Simulation summary

Within DFT (r2SCAN), ScAg<sub>2</sub>Sn [Pmmn, no. 59] (remark: metallic, and in good metals electrons carry most of the heat) is found to have a K/μ of 2.75, a longitudinal acoustic velocity of 3.89 km s⁻¹, a transverse acoustic velocity of 1.92 km s⁻¹, an average elastic wave velocity v<sub>m</sub> of 2.16 km s⁻¹, a Debye temperature of 236 K and a minimum lattice thermal conductivity of 0.58 W/(m K).